Simulation summary

According to r2SCAN, CoTa5 in Cmmm, no. 65 has an unscreened Drude plasma energy of 5.57 eV, a smallest eigenvalue of the unscreened plasma frequency tensor of 4.94 eV, a lowest plasmon frequency of 21.74 eV, a plasmonic quality factor −ε1/ε2 at 633 nm of 0.21, an opaque-surface solar absorptance α_sol of 35 % and a luminous transmittance of a 10 nm thick film of 21 %. At the r2SCAN level, Sr10Si10O in Immm, no. 71 shows an unscreened Drude plasma energy of 1.65 eV, a smallest eigenvalue of the unscreened plasma frequency tensor of 1.02 eV, a lowest plasmon frequency of 12.46 eV, an opaque-surface solar absorptance α_sol of 64 %, a luminous transmittance of a 10 nm thick film of 41 % and a hyperbolic spectral bandwidth Δ(ħω) of 0.00 eV. At the r2SCAN level, Ga8Rh3Sc3 in Immm, no. 71 shows an unscreened Drude plasma energy of 3.12 eV, a smallest eigenvalue of the unscreened plasma frequency tensor of 2.53 eV, a lowest plasmon frequency of 14.62 eV, an opaque-surface solar absorptance α_sol of 43 %, a luminous transmittance of a 10 nm thick film of 21 % and a hyperbolic spectral bandwidth Δ(ħω) of 0.00 eV. At the r2SCAN level, PtRuY2 in P4/mmm, no. 123 shows an unscreened Drude plasma energy of 4.05 eV, a smallest eigenvalue of the unscreened plasma frequency tensor of 3.38 eV, a lowest plasmon frequency of 11.97 eV, a plasmonic quality factor −ε1/ε2 at 633 nm of 0.27, an opaque-surface solar absorptance α_sol of 39 % and a luminous transmittance of a 10 nm thick film of 31 %. At the r2SCAN+rVV10 level, BiAg2SrSb in P4/nmm, no. 129 shows an unscreened Drude plasma energy of 4.34 eV, a smallest eigenvalue of the unscreened plasma frequency tensor of 1.22 eV, a lowest plasmon frequency of 11.57 eV, an opaque-surface solar absorptance α_sol of 49 %, a luminous transmittance of a 10 nm thick film of 30 % and a hyperbolic spectral bandwidth Δ(ħω) of 0.65 eV. At the r2SCAN level, Hf8C3N2 in C2/m shows an unscreened Drude plasma energy of 3.04 eV, a smallest eigenvalue of the unscreened plasma frequency tensor of 2.62 eV, an opaque-surface solar absorptance α_sol of 48 %, a luminous transmittance of a 10 nm thick film of 27 % and a mean imaginary part of the interband dielectric function from 800 to 2500 nm of 27. According to r2SCAN, Ru4MoZr5 in P4/mmm, no. 123 has an unscreened Drude plasma energy of 4.68 eV, a smallest eigenvalue of the unscreened plasma frequency tensor of 3.67 eV, a lowest plasmon frequency of 11.54 eV, an opaque-surface solar absorptance α_sol of 42 %, a luminous transmittance of a 10 nm thick film of 20 % and a hyperbolic spectral bandwidth Δ(ħω) of 0.00 eV. According to r2SCAN, Ir7Zr3Si4 in C2/m, no. 12 has an unscreened Drude plasma energy of 2.87 eV, a smallest eigenvalue of the unscreened plasma frequency tensor of 2.54 eV, a lowest plasmon frequency of 23.05 eV, an opaque-surface solar absorptance α_sol of 47 %, a luminous transmittance of a 10 nm thick film of 21 % and a hyperbolic spectral bandwidth Δ(ħω) of 0.00 eV. At the r2SCAN level, Au5MgGe in P4/mmm, no. 123 shows an unscreened Drude plasma energy of 7.69 eV, a smallest eigenvalue of the unscreened plasma frequency tensor of 7.36 eV, a plasmonic quality factor −ε1/ε2 at 633 nm of 1.6, an opaque-surface solar absorptance α_sol of 21 %, a luminous transmittance of a 10 nm thick film of 31 % and a hyperbolic spectral bandwidth Δ(ħω) of 0.00 eV. According to r2SCAN, IrMg4Ca in Pmma, no. 51 has an unscreened Drude plasma energy of 3.90 eV, a smallest eigenvalue of the unscreened plasma frequency tensor of 3.09 eV, a lowest plasmon frequency of 10.24 eV, a plasmonic quality factor −ε1/ε2 at 633 nm of 0.85, an opaque-surface solar absorptance α_sol of 32 % and a luminous transmittance of a 10 nm thick film of 39 %. According to r2SCAN, Ni2ScP2 in P4/nmm, no. 129 has an unscreened Drude plasma energy of 3.87 eV, a smallest eigenvalue of the unscreened plasma frequency tensor of 3.17 eV, a lowest plasmon frequency of 19.85 eV, an opaque-surface solar absorptance α_sol of 43 %, a luminous transmittance of a 10 nm thick film of 19 % and a hyperbolic spectral bandwidth Δ(ħω) of 0.00 eV. According to r2SCAN, Pt2RhYSi2 in P-3m1, no. 164 has an unscreened Drude plasma energy of 5.19 eV, a smallest eigenvalue of the unscreened plasma frequency tensor of 2.18 eV, a lowest plasmon frequency of 18.11 eV, a plasmonic quality factor −ε1/ε2 at 633 nm of 0.37, an opaque-surface solar absorptance α_sol of 42 % and a luminous transmittance of a 10 nm thick film of 35 %. At the r2SCAN level, CrS2 in Fd-3m, no. 227 shows an unscreened Drude plasma energy of 2.30 eV, a lowest plasmon frequency of 21.43 eV, an opaque-surface solar absorptance α_sol of 61 %, a luminous transmittance of a 10 nm thick film of 58 % and a mean imaginary part of the interband dielectric function from 800 to 2500 nm of 17. According to r2SCAN, tetragonal NiMo2B2 has an unscreened Drude plasma energy of 4.25 eV, a smallest eigenvalue of the unscreened plasma frequency tensor of 4.00 eV, a plasmonic quality factor −ε1/ε2 at 633 nm of 0.02, an opaque-surface solar absorptance α_sol of 41 %, a luminous transmittance of a 10 nm thick film of 19 % and a hyperbolic spectral bandwidth Δ(ħω) of 0.00 eV. At the r2SCAN level, Ca2Pd3Sn2 in C2/m shows an unscreened Drude plasma energy of 3.79 eV, a smallest eigenvalue of the unscreened plasma frequency tensor of 2.83 eV, a lowest plasmon frequency of 11.92 eV, a plasmonic quality factor −ε1/ε2 at 633 nm of 0.40, an opaque-surface solar absorptance α_sol of 41 % and a luminous transmittance of a 10 nm thick film of 36 %. According to r2SCAN, InAu2CaBa in I-4m2, no. 119 has an unscreened Drude plasma energy of 3.80 eV, a smallest eigenvalue of the unscreened plasma frequency tensor of 3.40 eV, a lowest plasmon frequency of 8.91 eV, a plasmonic quality factor −ε1/ε2 at 633 nm of 0.63, an opaque-surface solar absorptance α_sol of 39 % and a luminous transmittance of a 10 nm thick film of 40 %.